| compound | system | theory | center–ligand internuclear distance R(B–Cl) [Å] | distance between B and P [Å] | θ_Cl-B-Cl [degrees] | ∠Cl–B–P [degrees] |
|---|---|---|---|---|---|---|
| gaseous BCl2(PH3) | name: dichloro(phosphine)boron | ωB97X-D3(BJ) | 1.774 | 1.847 | 123 | 118 |